First-principles data

PtAl2 (space group Fm-3m), S interstitial migration, S replacing Pt at rest, the Pt atom kicked out, gas reference H2S and H2 at 1 bar each, dilute, no compounds formed / r2SCAN + harmonic transition-state theory (remark: not checked against measurements; the lowest interstitial has a host atom off its site, which may take a high barrier to reach; in the undisturbed crystal it would dissolve less, bind to vacancies much more strongly and perhaps move faster; beyond the dilute limit, so only a formal value) / base-10 logarithm of the permeability in atoms per meter per second at 100 °C -10.8 / base-10 logarithm of the permeability in atoms per meter per second at 400 °C 2.9 / base-10 logarithm of the permeability in atoms per meter per second at 800 °C 9.4
monoclinic Ga2O3, point defect Os_Ga, 6-fold O-coordinated Ga site, mean distance 2.00 Å, total magnetic moment 3 μB for q = +2 and 2 μB for q = +1 / HISS (remark: this method missed its lab check) / (1+/2+) level relative to the valence band maximum 2.33 eV / (1+/2+) level's depth below the conduction band minimum 3.06 eV
hydroxylated (-111) surface of monoclinic HfO2 (2.3 terminal OH/nm², 2.3 bridging OH/nm², 2.3 H2O/nm²), surface Hf atom (bonded to 7 O; 2.0 Å below the adsorbate-free surface's top heavy atom) beside intact adsorbed Hf(NEtMe)4, surface coverage 0.76 nm⁻² / PBEsol ΔSCF on r2SCAN+rVV10 geometries (remark: its lab check passed, but had no case like this; at best metastable, as a reacted form is lower; a bond of the surface opens; less sure for a transition metal in a compound) / Hf 4f7/2 binding energy shift relative to the substrate peak 0.21 eV
Ta adatom on Fe(100) / transition-state theory on RPBE (remark: the same calculation in r2SCAN+rVV10 missed its lab check on barriers; the prefactor is assumed, and may be tenfold off) / exchange rate per path with a surface atom at 25 °C 19 s⁻¹ / exchange rate per path with a surface atom at 100 °C 2900 s⁻¹ / exchange rate per path with a surface atom at 250 °C 900000 s⁻¹ / exchange rate per path with a surface atom at 400 °C 2.2e+07 s⁻¹
amorphous SiBCN with 8% H (modelled as Si28B24N54C8H10), reaction B-C + HBr → B-Br + H-C of one molecule with one B-C bond, at one 1.57 Å bond picked as typical, with the attacked B bonded to 2 N and 1 C, and the leaving C to 2 B and 2 Si at angles of 108°, 113° and 114° to the bond / r2SCAN on r2SCAN+rVV10 geometries (remark: the same calculation in r2SCAN+rVV10 missed its lab check on reaction energies; the glass is a bond-switching model; this glass's gap and easiest reactions may be those of defects) / ΔE_r with respect to the isolated gas molecule and the empty glass host (exothermic if < 0) 2.05 eV
OH-terminated anatase TiO2(001) (4.7 terminal OH nm⁻²), C atom (in C11H19O2Ti; bonded to 3 H and O) of the adsorbed product of the step O-Ti(C5Me5)(OMe)2* + H2O → O-Ti(C5Me5)(OH)(OMe)* + MeOH (earlier: Ti(C5Me5)(OMe)3 binds at O-H and loses OMe as MeOH), surface coverage 0.78 nm⁻² / PBEsol ΔSCF on r2SCAN+rVV10 geometries (remark: not checked against measurements; the real surface's full reconstruction is left out; the product may have lower forms) / core-level C 1s binding-energy shift (relative to C bonded to 3 H and O in gaseous Ti(C5Me5)(OMe)3) 0.26 eV
interstitial O near the interface of SiO2 on Si0.75Ge0.25(001) strained to Si, 7.0 Å into the Si0.75Ge0.25 from interface 2, bonded to 2 Si at charge 0 / DFT-r2SCAN (remark: one site in one model; shallow levels aren't counted) / defect charge q stable over the whole Si0.75Ge0.25 bandgap 0.00 e
zinc blende GaAs (space group F-43m), S_As-V_As associate, total magnetic moment 0 μB for q = +2 and 1 μB for q = +1 / HISS (remark: one charge is never the lowest (negative U); the pair isn't bound at some charges; such values missed their lab check) / relaxation energy in charge state +2, from the equilibrium geometry of charge state +1 0.58 eV / relaxation energy in charge state +1, from the equilibrium geometry of charge state +2 0.60 eV
gaseous ZrH3, name: zirconium trihydride / CCSD(T)//ωB97X-D3(BJ) (remark: a ground state's spin is unsure) / adiabatic electron affinity 0.71 eV
β-SiC, point defect Mn_Si, neutral defect with 3 unpaired electrons / r2SCAN + T-matrix and Boltzmann transport (remark: this method missed its lab check; leaves out scattering by the defect's spin or reorientation; rough, as its electronic state depends on the k-points; rough, as an atom is too loosely held to be harmonic; sensitive to a small gap between the defect's levels) / lattice contribution to the thermal conductivity at 300 K with 1 × 10¹⁷ defects per cm³ 462 W/mK / lattice component of the thermal conductivity at 300 K with 1 × 10¹⁸ defects per cm³ 381 W/mK / phononic thermal conductivity at 300 K with 1 × 10¹⁹ defects per cubic centimetre 234 W/mK / lattice contribution to the thermal conductivity at 300 K with 1 × 10²⁰ defects per cm³ 78.9 W/mK / phonon thermal conductivity at 300 K and a defect density of 1 × 10²¹ cm⁻³ 13.8 W/mK
reaction Cu(dmap)2* → Cu(CH3N(CH2)CH2CH(CH3)O)(dmap)* + H* on Al/Cu-terminated θ-CuAl2(101), dmap: 1-dimethylamino-2-propoxide / r2SCAN+rVV10//rev-vdW-DF2 (remark: the same calculation in rev-vdW-DF2 missed its lab check; a bond is so stretched that an adsorbate may be little more than its pieces; it probably has a faster way to split) / reaction barrier measured from the adsorbed reactant 2.05 eV
polar orthorhombic (Pca21) HfO2 with Ca on 6.25% of the cation sites and compensating vacancies on 3.12% of the O sites, -2% biaxially strained (111) film, disorder represented by a single Hf30Ca2O62 SQS, concerted polarization flip along the tetragonal pathway / HSE06 on r2SCAN+rVV10 geometries (remark: the tetragonal structure is distorted) / calculated band gap E_g (at the transition state) 5.12 eV
short-circuited Ru(0001)/wurtzite AlN(0001)/Ru(0001) capacitor, 8 cation planes thick, hcp Ru strained to fit the film, abrupt single-domain model, with 1/3 N removed for each outermost cation at its top interface, at the top electrode / r2SCAN+rVV10 (remark: this method missed its lab check; includes any change in the interface's bonding) / change in electron barrier height on polarisation reversal (pointing away from the electrode minus towards it) 1.95 eV / effective screening length of the electrodes 0.066 Å
amorphous In-Zn oxide (In:Zn = 1:2), O atom (bonded to 2 In and 2 Zn; 2.53 Å from the defect) at interstitial H (charge +1; as a hydroxyl; nearest metals Zn at 2.3 Å, In at 2.5 Å, In at 2.6 Å, In at 2.8 Å and In at 2.9 Å) / HSE06 on r2SCAN geometries (remark: such values missed their lab check; a learned potential made the glass) / ¹⁷O C_Q 2.50 MHz
initially adsorbate-free p(2×2) asymmetric-dimer Si(100) slab with F added at an areal density of 13.5 nm⁻², one impact of a neutral 25 eV Xe atom, normal incidence, aim point 0.1 Å from the highest-lying Si, line–atom distances 1.30 Å (F, 0.8 Å above top) and 1.50 Å (F, 0.6 Å above top), 0 K slab / r2SCAN molecular dynamics (remark: not checked against measurements; the slab is thin for this impact; one trajectory, not a mean) / Xe kinetic energy after reflection 1.31 eV / fraction of incident energy retained by the reflected Xe 5.2 % / angle of reflection θ_r of Xe relative to the normal 21 ° / angle through which the reflected Xe projectile is deflected from its original direction 159 °
anatase TiO2 (I41/amd) containing 9.1×10²⁰ cm⁻³ substitutional Ce on Ti sites (3.12% site fraction), periodically repeated neutral dopants, lattice constants fixed at the undoped r2SCAN values, no SOC / LAK on r2SCAN geometries (remark: not checked against measurements) / valence-band shift ΔE_v relative to the undoped crystal, aligned at the host cores -0.018 eV / valence-band-edge spectral weight after doping 96 % / Ce character at the top of the valence band 1.4 % / CBM energy of the doped crystal relative to the pristine CBM, after alignment at the host cores 0.029 eV / band-unfolding weight of the CBM state 93 % / Ce contribution to the conduction band minimum 0.2 %
amorphous Ga-Zn oxide (Ga:Zn = 5:1), Ga atom (bonded to 4 O; 2.80 Å from the defect) at interstitial H (charge -1; as a hydroxyl; nearest metals Zn at 2.5 Å, Ga at 2.5 Å, Zn at 2.6 Å, Ga at 2.8 Å and Ga at 3.0 Å) / LAK on r2SCAN geometries (remark: such values missed their lab check; a learned potential made the glass; metals trap two of the electrons) / ⁷¹Ga quadrupole coupling C_Q (eQV_zz/h) -15.3 MHz
zircon (ZrSiO4), La_Zr-P_Si associate, charge -2, atom: Si with 4 O at 1.67 to 1.71 Å and 1 P at 2.30 Å, 2.3 Å from the defect / r2SCAN ΔSCF (remark: such values missed their lab check; the frozen core may make Si's shifts 10 to 20% too large) / E_B(Si 2p) − E_B(Si 2p, perfect crystal) -0.72 eV / initial-state term of ΔE_B(Si 2p) (defective minus perfect crystal) -0.40 eV / screening contribution to the Si 2p binding-energy shift with respect to the pristine crystal -0.32 eV
wurtzite GaN, Cd_Ga-Sn_Ga associate, charge +1, spin 1/2, about Cs symmetry, nucleus: Ga with 4 N at 1.93 to 1.95 Å, 1.95 Å from the atom with the most spin, mean of 2 alike / PBEsol on HSE06 geometries (remark: the isotropic part lacks core polarization) / gallium-69 contact hyperfine constant -43.3 MHz / b(⁶⁹Ga) (axial hf term, A∥ = a + 2b) 1.90 MHz
initially bare (111) surface of Cu2O after replacing 4.8 O per nm² with 2 Cl each, reaction O(surface) + Cl2(g) → 2 Cl(surface) + 1/2 O2(g), periodic surface cell, 1.24 nm² in area / RPBE//r2SCAN+rVV10 (remark: not checked against measurements; a rebuilt layer, which a real surface needn't reach) / mean energy of reaction for building up this coverage from zero -1.19 eV
gas-phase oxidative addition of HI to Cu(acac) to give CuH(acac)I, acac: acetylacetonate / PW6B95-D3(BJ)//ωB97X-D3(BJ) (remark: the same calculation in ωB97M-V missed its lab check on transition metals' reaction enthalpies; a species has a lower, rearranged form; a species is a high-lying triplet, not what would really form) / ΔH_rxn at 298 K 77.1 kJ mol⁻¹
SiH3CH3(ads) → SiH2CH3(ads) + H(ads) on WSi2(112) (tetragonal, Si termination, Br precoverage 6.4 nm⁻²), slab area 1.24 × 10⁻¹⁴ cm² per cell / r2SCAN+rVV10//rev-vdW-DF2 (remark: the same calculation in rev-vdW-DF2 missed its lab check on clean surfaces' barriers; the layer has a lower arrangement that the search missed; the surface itself rearranges; it binds differently on the clean surface) / ΔE_TS relative to the clean surface (gas-phase reference for both) 0.42 eV
a single Mo adatom on Ag(111) under 1.5% of biaxial tension / r2SCAN+rVV10 (remark: this method missed its lab check on metal adatoms) / E_ad, free-atom reference (negative for exothermic adsorption) -1.957 eV
interstitial F near the interface of amorphous Al2O3 on amorphous InGaZn4O7, 7.0 Å into the amorphous InGaZn4O7 from interface 1, bonded to 1 In + 1 Zn at charge +1, bonded to 1 In + 1 Zn at charge -1 / DFT-HSE06 (remark: one site in one model; a metastable level; the glass itself may hold the carrier; this method missed its lab check) / 0/-1 CTL referenced to the VBM of amorphous InGaZn4O7 0.89 eV / E_C − E_t (0/-1, a-InGaZn4O7) 1.58 eV / 0/-1 CTL referenced to the VBM of amorphous Al2O3 0.55 eV / E_C − E_t (0/-1, a-Al2O3) 4.89 eV